* Sc₂MnNi₃ [Cmmm, No. 65], [001] axis strained uniaxially by -0.8%: MACE-MPA-0 (machine-learned potential) volume 14.5 Å³/atom